DFT results

CCC(ads) → C2(ads) + C(ads) on mixed-terminated (Al/Rh) RhAl(110); r2SCAN+rVV10//rev-vdW-DF2 (remark: not checked against measurements); reaction energy at infinite separation of the adsorbed species: -0.09 eV